Simulation summary

CaScSn6 (space group P4/mmm), niobium at the scandium position (NbSc), sublattice concentration 1/4 by HSE06 -> substitution energy E_sub 2.58 eV
In4P3Sb (space group Amm2), tellurium at the antimony position (TeSb), sublattice concentration 1/4 by PBEsol -> substitution energy E_sub 0.05 eV
AgGaSeTe (space group I212121), P substituting for Te, 1 in 8 by WC (remark: doubtful: it includes the strain energy of another functional's geometry) -> substitution energy E_sub 0.74 eV
Ti2Zn5Sn (space group Pbam), cadmium at the zinc position (CdZn) (site 3 of 3), sublattice concentration 1/20 by LDA (remark: doubtful: it includes the strain energy of another functional's geometry) -> substitution energy E_sub 0.44 eV